Computed values

YW2MoO8 [P2/c]
functional: r2SCAN+U
yttrium 4d occupation number per atom: 1.1
centroid of the occupied Y 4d PDOS (E_VBM = 0): -4.97 eV
tungsten 5d occupation number per atom: 3.2
centroid of the occupied W 5d PDOS (E_VBM = 0): -5.02 eV
molybdenum 4d occupation number per atom: 4.0
centroid of the occupied Mo 4d PDOS (E_VBM = 0): -3.20 eV